Simulation summary

compound; symmetry; system; theory; remark; result
Re_2 on the (101) surface of α-cristobalite SiO₂ bearing 4.9 F atoms per nm²; -; unreacted on the surface; r2SCAN+rVV10; "this method missed its lab check; may include a change of the surface itself; rests on an intact structure that is metastable against reacting with the surface"; energy of the heaped or upright form less the flat-lying form -0.08 eV
reaction TiI4* + Al* → TiI3* + AlI* on Al-terminated γ-TiAl(110) precovered with 17.5 Al per nm²; -; surface cell area 1.37 nm²; harmonic transition-state theory on RPBE//rev-vdW-DF2; "an adsorbed state may be short-lived; it may split as it lands; may be too fast, as any rise to the separated fragments isn't counted"; "log10 of the forward rate constant in s⁻¹ (200 °C, per site at unit coverages) 9.9; log10 of the forward rate constant in s⁻¹ (300 °C, per site at unit coverages) 10.4; log10 of the forward rate constant in s⁻¹ (400 °C, per site at unit coverages) 10.7"
clean RuAl(110); -; C atom (bonded to 3 C, and to Ru of the surface) of intact adsorbed Pt(MeCp)Me3, coverage = 1.00/nm2; r2SCAN on r2SCAN+rVV10 geometries; "partly dissociated, with a bond stretched by over 18%; at best metastable, as a reacted form is lower"; Bader charge of C (ground state) -0.12 e
monoclinic zirconia; P2₁/c, monoclinic; Sr–C defect pair (Sr_Zr–C_O), charge +1, spin 1/2, on the O site with 3 Zr at a mean 2.09 Å, about C1 symmetry, nucleus: C with 2 O at 1.35 to 1.44 Å, 3 Zr at 2.43 to 2.77 Å and 1 Sr at 2.54 Å, part of the defect and with the most spin; PBEsol on HSE06 geometries; this charge is never the stable one; "isotropic ¹³C hyperfine coupling a 78.3 MHz; axial ¹³C hyperfine coupling b (A∥ = a + 2b) 49.5 MHz; net spin on the atom (in its Voronoi cell) 0.486 electrons"
amorphous oxide with a metal composition of In:Ga:Zn = 1:3:6; -; O atom (bonded to 1 Ga and 2 Zn at 1.77 to 1.93 Å), sample 6, generated by quenching, no defect introduced; HSE06 on r2SCAN geometries; "such values missed their lab check; a learned potential made the glass"; quadrupole coupling C_Q of ¹⁷O 4.74 MHz
reaction Cu(acac)2(g) + 2/7 (CH3)3CNH2(g) → Cu(s) + 2 CH3CHO(g) + 16/7 CH3CCH(g) + 2/7 CO(g) + 2/7 NO(g) + 5/7 O2(g); -; acac: acetylacetonate; optB88-vdW//rev-vdW-DF2; this method missed its lab check, putting depositions too far uphill; "electronic reaction energy 8.95 eV; reaction free energy with each gas at 1 bar (200 °C) 4.99 eV; reaction free energy with each gas at 1 bar (300 °C) 4.27 eV; reaction free energy with each gas at 1 bar (400 °C) 3.55 eV"
an O vacancy with 2 Al in place of 2 Hf beside it near the interface of amorphous HfO2 on amorphous In2O3; -; 2.0 Å into the amorphous HfO2 from interface 1; hybrid DFT (HSE06); "one site in one model; this method missed its lab check"; isotropic O-17 hyperfine coupling of the atom with the most spin (charge state +1) -41.3 MHz
CoSi2; Fm-3m; cleavage through a sheet of Fe on Co sites in the (111) plane, fluorite-type structure, 2.05 Fe per nm² or 1 per 4 primitive cells of the plane, neutral cell, cut between atomic planes 1.53 Å apart, with Si outermost on both sides; RPBE on rescaled r2SCAN geometries; "not checked against measurements; may be of another magnetic state"; "change in the relaxed work of separation per Fe atom (its segregation energy from the crystal to the new surface, negative if it embrittles) 0.01 eV; relative change in the relaxed work of separation (from the pure crystal's) 0.1 %; relaxed work of separation (both faces together) 2.63 J/m²"
3C-SiC; F-43m; Al on Si's site next to B on C's site, 3C polytype, charge -1, spin 1/2, about C3v symmetry, nucleus: C with 3 Si at 1.85 to 1.86 Å and 1 Al at 1.96 Å, 3.29 Å from the atom with the most spin, mean of 3 alike; PBEsol on HSE06 geometries; -; "isotropic ¹³C hyperfine coupling a 8.91 MHz; axial ¹³C hyperfine coupling b (A∥ = a + 2b) 4.16 MHz; net spin on the atom (in its Voronoi cell) 0.039 electrons"
InN in the P63mc structure containing 4.5×10²⁰ germanium impurities per cubic centimeter on 1.39% of the indium lattice positions; -; neutral dopants arranged periodically, fixed undoped r2SCAN cell, without spin-orbit interaction; TASK on r2SCAN geometries; the same calculation in HSE06 missed its lab check; "Fermi level above the valence band edge 1.735 eV; rise of the absorption edge 1.256 eV; optical effective mass of the electrons 0.308 m_e; unscreened plasma energy 1.41 eV"
six-coordinate site of α-AlF₃(011̄2); -; reaction Al(dmae)* + 2 F* → Al vacancy + AlF2(dmae)(g) (dmae = 2-dimethylaminoethoxide) at a top Al atom (originally bonded to 6 F), 1.92 nm² surface cell; r2SCAN+rVV10; not checked against measurements; desorption energy of the etch product 5.79 eV
hydrogenated amorphous Si network (H₁₂Si₁₀₈) in which 10% of the atoms are H; -; reaction Si-Si + HCl → Si-Cl + H-Si of one molecule with one Si-Si bond, at one 2.33 Å bond picked for a low transition state, with the attacked Si bonded to 4 Si, and the leaving Si to 4 Si at angles of 89°, 111° and 134° to the bond, before the molecule comes; r2SCAN+rVV10; a learned potential made the glass; "Bader charge of the attacked Si 0.02 e; Bader charge of the leaving Si 0.10 e"